dielectric-dependent r2SCAN hybrid on r2SCAN geometries predicts that the non-dissociated screw dislocation in indium monophosphide in F-43m, no. 216 (Burgers vector 1/2⟨110⟩, line along ⟨110⟩, core structure: glide set, reconstructed with a double period, dipole array with cores 20 Å apart) (remark: the same calculation in r2SCAN missed its lab check; the lowest core is split in two, so its energy depends on the cell) has a dislocation core energy difference from the r2SCAN lowest-energy core reconstruction of 0.014 eV/Å.